Simulation summary

DFT-LDA predicts that a film with its surfaces parallel to the (11-20) planes of SnAlBaH (about 11 Å thick (on the ordered crystal's own axes), with I for the outermost H) has a calculated band gap of 0.39 eV. HSE06 hybrid DFT gives the (1 0 0) surface of Pd3Co3Fe (space group Imm2) (5.3 Å film) a density of states N(E) averaged over approximately E_F ± 0.2 eV of 0.267 states/eV per atom, a spin polarisation in the vicinity of the Fermi level of -10.53 % and a largest local magnetic moment (spin contribution) of 3.437 μB.